Calculated properties

Task: estimate the HISS result for O vacancy with added S near the amorphous SiO<sub>2</sub>/amorphous InGaZnO<sub>4</sub> interface (model 2) (1.3 Å deep in a-InGaZnO<sub>4</sub>, measured from interface 2) (remark: one site in one model; a lower structure may be missing; the passivant doesn't stay bonded at the defect; an unsure charge correction; its depth differs with its charge; not checked against measurements).
Answer: passivation reaction energy (negative if exothermic) exchanging atoms with orthorhombic S8 (Fermi level at mid-gap of amorphous InGaZnO4) -2.05 eV and passivation reaction energy (negative if exothermic) from H2S, releasing H2 (Fermi level at mid-gap of amorphous InGaZnO4) -1.56 eV

Task: estimate the HISS result for the N_2O≡Si• dangling bond with added S, near the Si<sub>4</sub>O<sub>5</sub>N<sub>2</sub>/Si(001) interface (4.1 Å deep in a-Si<sub>4</sub>O<sub>5</sub>N<sub>2</sub>, measured from interface 1) (remark: one site in one model; the site was built around H, so may be tight; a lower structure may be missing; the passivant also bonds to other atoms; not checked against measurements).
Answer: passivation reaction energy (negative if exothermic) exchanging atoms with orthorhombic S8 (Fermi level at mid-gap of Si) 0.39 eV and passivation reaction energy (negative if exothermic) from H2S, releasing H2 (Fermi level at mid-gap of Si) 0.88 eV

Q: What does HSE06 give for a regular Si-Si bond near the SiO<sub>2</sub>/Si(001) interface with an S atom added (0.2 Å deep in a-SiO<sub>2</sub>, measured from interface 2) (remark: one site in one model; includes a wider rearrangement of the stack; not checked against measurements)?
A: The passivation reaction energy (negative if exothermic) exchanging atoms with orthorhombic S8 (Fermi level at mid-gap of Si) is 0.52 eV and the passivation reaction energy (negative if exothermic) from H2S, releasing H2 (Fermi level at mid-gap of Si) is 0.95 eV.

Task: estimate the HSE06 result for an N vacancy plus S close to the interface between Si<sub>3</sub>N<sub>4</sub> and a polar face of GaN (a-Si<sub>3</sub>N<sub>4</sub>/GaN(0001) Ga-face, interface 1, 1.2 Å into the a-Si<sub>3</sub>N<sub>4</sub>) (remark: one site in one model; not checked against measurements).
Answer: passivation reaction energy (negative if exothermic) exchanging atoms with orthorhombic S8 (Fermi level at mid-gap of GaN) -2.52 eV and passivation reaction energy (negative if exothermic) from H2S, releasing H2 (Fermi level at mid-gap of GaN) -2.10 eV

Q: What does HISS give for an O vacancy with added S near the interface of amorphous HfO2 on amorphous InGaZn4O7 (0.2 Å into the amorphous HfO2 from interface 1) (remark: one site in one model; the defect moves or rebonds away from this site; a lower structure may be missing; the passivant doesn't stay bonded at the defect; includes a wider rearrangement of the stack; an unsure charge correction; its depth differs with its charge; not checked against measurements)?
A: The passivation reaction energy (negative if exothermic) exchanging atoms with orthorhombic S8 (Fermi level at mid-gap of amorphous InGaZn4O7) is -2.71 eV and the passivation reaction energy (negative if exothermic) from H2S, releasing H2 (Fermi level at mid-gap of amorphous InGaZn4O7) is -2.21 eV.